First-principles data

With HISS + transition-state theory with a kT/h prefactor, we obtain for an N dangling bond (backed by two Ga and one Al) near the interface of Al2O3 on Al0.25Ga0.75N(0001) (1.1 Å into the Al0.25Ga0.75N from interface 2, the N face, (000-1), of Al0.25Ga0.75N against Al2O3, total charge 0, reaction: N-H + H′2 → N-H′ + HH′) (remark: one path at one site in one model; not checked against measurements) a log10 of the ZPE-corrected forward rate constant in s⁻¹ at 125 °C of -22.3, a log10 of the ZPE-corrected forward rate constant in s⁻¹ at 400 °C of -7.7, a log10 of the reverse-reaction rate per second with zero-point vibrational energy correction, 125 °C of -22.3 and a log10 of the reverse-reaction rate per second with zero-point vibrational energy correction, 400 °C of -7.7.

Calculations on a Si dangling bond (backed by three Si, a model of the Pb1 centre) near the interface of Si₄O₅N₂/Si(001) (1.0 Å into the Si from interface 2, total charge 0, reaction: Si-H + H2O → Si-OH + H2) with RPBE + transition-state theory with a kT/h prefactor (remark: one path at one site in one model; the bonds that change differ from those named; not checked against measurements) yield a log10 of the ZPE-corrected forward rate constant in s⁻¹ at 125 °C of -10.9 and a log10 of the ZPE-corrected forward rate constant in s⁻¹ at 400 °C of -1.0.

Calculations on an O vacancy near the interface of amorphous SiO2 on amorphous InGaZnO4 (2.2 Å into the amorphous InGaZnO4 from interface 1, total charge 0, reaction: the O vacancy + H2 → 2 H on its cations) with r²SCAN + transition-state theory with a kT/h prefactor (remark: one path at one site in one model; may include a change elsewhere in the stack; not checked against measurements) yield a log10 of the ZPE-corrected forward rate constant in s⁻¹ at 125 °C of 5.5, a log10 of the ZPE-corrected forward rate constant in s⁻¹ at 400 °C of 8.7, a log10 of the reverse-reaction rate per second with zero-point vibrational energy correction, 125 °C of 4.5 and a log10 of the reverse-reaction rate per second with zero-point vibrational energy correction, 400 °C of 8.2.

Calculations on near-interface V_O in a HfO₂/SiO₂/Si(001) heterostructure (0.3 Å into the Si from interface 1, the upper (001) face of Si against SiO2, total charge 0, reaction: Si-Si + NH3 → Si-NH2 + H-Si) with RPBE + transition-state theory with a kT/h prefactor (remark: one path at one site in one model; not checked against measurements) yield a log10 of the ZPE-corrected forward rate constant in s⁻¹ at 125 °C of -33.0, a log10 of the ZPE-corrected forward rate constant in s⁻¹ at 400 °C of -14.0, a log10 of the reverse-reaction rate per second with zero-point vibrational energy correction, 125 °C of -1.5 and a log10 of the reverse-reaction rate per second with zero-point vibrational energy correction, 400 °C of 4.6.